{"compound": "Au5Zn2", "space_group": "C2/c", "method": "HSE06", "remark": "doubtful: it includes the strain energy of another functional's geometry", "E_f [eV per atom]": -0.16}
{"compound": "Cd7S7TeZn", "space_group": "R3m", "system": "Vac(S)[0] center (site 6 of 7), 48-atom supercell, referenced to the pure elements", "method": "PBEsol+D3", "remark": "doubtful: it includes the strain energy of another functional's geometry", "E_form [eV]": 3.49}
{"compound": "HfN2Zn", "space_group": "R-3m", "system": "(11-20) face, 5.0 Å thick film", "method": "HSE06", "avg. NN distance rNN [Å]": 1.889, "extent of the slab's atomic coordinates along the surface normal [Å]": 3.503, "shortest interatomic distance [Å]": 1.816}
{"compound": "LaPt3Al2", "space_group": "Cmcm", "system": "(110) surface, 12.7 Å film", "method": "r2SCAN", "avg. NN distance rNN [Å]": 2.546, "extent of the slab's atomic coordinates along the surface normal [Å]": 12.37, "shortest interatomic distance [Å]": 2.428}
{"compound": "N5TaW4", "space_group": "P-6m2", "system": "Ta(W)[0] center (site 2 of 2), 40-atom supercell", "method": "r2SCAN", "average nearest-neighbor outward relaxation at the defect site [Å]": -0.002, "maximum host-atom displacement [Å]": 0.038}
{"compound": "AgLa2Sn2", "space_group": "P4/mbm", "system": "(100) face, 11.4 Å thick film", "method": "rMS-RPBEl", "electronic density of states near the Fermi level (within about 0.2 eV) [states/eV per atom]": 0.729}
{"compound": "Al5Ga2InSe6Te2", "space_group": "Pm", "method": "rev-vdW-DF2", "directionally averaged hole effective mass (harmonic mean) [m_e]": 0.314, "ΔH_mix relative to In3GaTeSe3 (R3m) and Al3GaTeSe3 (R3m) [meV atom⁻¹]": -2.216}
{"compound": "SrPdNiZn", "space_group": "R3m", "system": "(11-20) surface, 8.5 Å film", "method": "LDA", "remark": "doubtful: it includes the strain energy of another functional's geometry", "surface energy [J m-2]": 1.45}
{"compound": "Ga3PdSc2", "space_group": "P6_3/mmc", "method": "r2SCAN", "electronic density of states near the Fermi level (within about 0.4 eV) [states/eV per atom]": 0.724}
{"compound": "GeHgSe", "space_group": "P3m1", "system": "Zn(Hg) center, site fraction 1/9", "method": "PBEsol", "length of lattice vector a [Å]": 3.890, "c-axis lattice parameter [Å]": 5.272, "average of the 6 shortest interatomic distances from the doping site [Å]": 2.638, "relative variation of the volume per atom [%]": -0.686}
{"compound": "BiCl6CuTl", "space_group": "C2", "system": "(100) face, 10.4 Å thick film", "method": "LDA", "highest spin moment of any atom [Bohr magnetons]": 0.449}
{"compound": "Cs2LiIrBr6", "space_group": "P-3m1", "system": "Se substituting for Br, 1 in 18", "method": "PBEsol", "computed energy gap between occupied and unoccupied states [eV]": 0.071}
{"compound": "AuPd3Zn", "space_group": "C2/c", "system": "(001) face, 9.0 Å thick film", "method": "PBEsol", "vacuum work function [eV]": 5.19}
{"compound": "wurtzite-stannite Cu2HgSe4Si", "method": "r2SCAN", "length of lattice vector a [Å]": 8.039, "cell parameter along the b axis [Å]": 6.811, "c-axis lattice parameter [Å]": 6.591}
{"compound": "GeOs4Si3", "space_group": "R3", "method": "HSEsol", "remark": "doubtful: it includes the strain energy of another functional's geometry", "ΔH_mix relative to OsGe (P213) and OsSi (P213) [meV atom⁻¹]": 10.12}
{"compound": "AsGa2In2P3", "space_group": "P3m1", "method": "DD-RSH-CAM", "computed widest band gap in the vicinity of the Fermi level [eV]": 0.977, "computed energy gap between occupied and unoccupied states [eV]": 0.977}
{"compound": "BaF6KV", "space_group": "P3m1", "system": "Va(F)[0] center (site 2 of 2), 27-atom supercell", "method": "PBE0", "computed energy gap between occupied and unoccupied states [eV]": 1.144, "net spin magnetization integrated over the cell [Bohr magnetons]": 7, "highest spin moment of any atom [Bohr magnetons]": 2.249}
{"compound": "NbRu3Si2", "space_group": "P4/mmm", "system": "Vac(Ru)[0] center (14-fold site), 24-atom supercell", "method": "r2SCAN", "average nearest-neighbor outward relaxation at the defect site [Å]": -0.006, "maximum host-atom displacement [Å]": 0.152}
{"compound": "CaNi5Sc4", "space_group": "P4/mmm", "method": "SevenNet-0 (machine-learned potential)", "E_f [eV per atom]": -0.42}
{"compound": "Br3ClCs2Hg", "space_group": "Immm", "method": "HSE06", "computed lowest direct bandgap [eV]": 3.288}
{"compound": "CuIn2LiSe4", "space_group": "I-42m", "method": "r2SCAN", "length of lattice vector a [Å]": 5.871, "c-axis lattice parameter [Å]": 11.74}
{"compound": "K2NaTiOF5", "space_group": "I4mm", "method": "SevenNet-l3i5 (machine-learned potential)", "cell volume per atom [Å³/atom]": 15.3}
{"compound": "LaPd4Se2", "space_group": "P42/mnm", "system": "Cl substituting for Se, 1 in 8", "method": "SCAN", "remark": "doubtful: it includes the strain energy of another functional's geometry", "substitution energy [eV]": 0.53}
{"compound": "Mg2Pd4Sn3", "space_group": "C2/m", "system": "(001) face, 9.1 Å thick film", "method": "HSE06", "vacuum work function [eV]": 4.77}